Bi$_2$Sb$_4$O$_8$S (No. 2)
functional: LDA
ΔE$_f$: -1.2 eV atom⁻¹

LuCuOTe (No. 129)
functional: SevenNet-0 (machine-learned potential)
ΔE$_f$: -1.9 eV atom⁻¹

TlInCl$_2$F$_4$ (No. 12)
functional: PBEsol
ΔE$_f$: -1.7 eV atom⁻¹

Zr$_2$CB (No. 99)
functional: LDA
remark: doubtful: it includes the strain energy of another functional's geometry
ΔE$_f$: -0.7 eV atom⁻¹

MgZr$_2$C (No. 160)
functional: PBEsol
ΔE$_f$: -0.5 eV atom⁻¹

HfTi2IrAu2Al3 (Amm2)
functional: SevenNet-0 (machine-learned potential)
ΔE$_f$: -0.7 eV atom⁻¹

Y2GeS (R-3m)
functional: LDA
ΔE$_f$: -1.6 eV atom⁻¹

trigonal Li$_2$ZrF$_6$
functional: r2SCAN-L
ΔE$_f$: -3.5 eV atom⁻¹

Cd$_2$HgZnSe$_3$S (No. 25)
functional: r2SCAN
ΔE$_f$: -0.7 eV atom⁻¹

pyrite-type MgSe2 (Pa-3)
functional: WC
ΔE$_f$: -0.9 eV atom⁻¹

ZnGa$_6$SnN$_8$ (No. 111)
functional: PBEsol
ΔE$_f$: -0.4 eV atom⁻¹

Na$_2$HgBr$_2$I$_2$ (No. 1)
functional: r2SCAN
ΔE$_f$: -1.2 eV atom⁻¹

Ga$_2$Te$_3$ (No. 11)
functional: r2SCAN
ΔE$_f$: -0.3 eV atom⁻¹
lab value: Ga2Te3 (α, F-43m): formation enthalpy -239 kJ/mol

AlLa$_3$Y$_2$ (No. 123)
functional: vdW-DF-cx
remark: doubtful: it includes the strain energy of another functional's geometry
ΔE$_f$: -0.1 eV atom⁻¹

Hf$_3$TeSe (No. 63)
functional: r2SCAN+D3(BJ)
ΔE$_f$: -0.9 eV atom⁻¹

cubic LaH$_2$
functional: PBEsol
ΔE$_f$: -0.7 eV atom⁻¹
lab value: formation enthalpy -48.3 kcal/mol (298 K)